Computed values

| compound | symmetry | method | longitudinal sound speed in the polycrystalline material [km s⁻¹] | shear sound speed (polycrystalline) [km s⁻¹] | Debye temperature (elastic) [K] | measured |
|---|---|---|---|---|---|---|
| fcc palladium | - | PBEsol | 4.744 | 2.053 | 282.8 | longitudinal speed of sound = 4540 m/s (fcc, 293 K), transverse speed of sound = 1932 m/s, or 1.932 km/s (polycrystal, 293 K), Debye temperature = 275 K (fcc, calorimetric, approximate) |
| Ti$_{4}$C$_{3}$N | Pm$\bar{3}$m | PBEsol | 10.38 | 6.351 | 978.1 | - |
| rock-salt titanium nitride | - | GFN1-xTB (tight binding) | 8.187 | 4.302 | 684.3 | longitudinal speed of sound = 9.4 km/s (Brillouin scattering), transverse speed of sound = 5.72 km/s (Brillouin scattering), Debye temperature = 650 K |
| lanthanum hafnium zirconium oxide La$_{4}$HfZr$_{3}$O$_{14}$ | R$\bar{3}$m | r2SCAN | 6.708 | 3.737 | 510.0 | - |
| luzonite-type Ga$_{3}$InP$_{4}$ | - | PBE | 5.576 | 3.241 | 380.9 | - |
| InGa3PAs2Sb | Pmm2 | MACE-MPA-0 (machine-learned potential) | 4.363 | 2.380 | 267.4 | - |
| barium zirconium tin oxide Ba$_{2}$ZrSnO$_{6}$ | Fm$\bar{3}$m | PBE | 6.354 | 3.749 | 501.4 | - |
| Al$_{2}$GaInSb$_{3}$As | Pm | PBEsol | 4.245 | 2.338 | 253.1 | - |